Crystal & Symmetry & System & Functional & Electron effective mass [m_0] \\
\hline
CaZnAsCl & #166 & ultrathin sheet, 2-layer slab & rVV10 & 0.08 \\
Sc3Ga5N8 & I-4m2 & - & HLE17 & 0.28 \\
KRb3Ge2I8 & Amm2 & - & r2SCAN meta-GGA & 0.15 \\
BaMgS2 & #62 & - & HSE06 hybrid DFT & 0.49 \\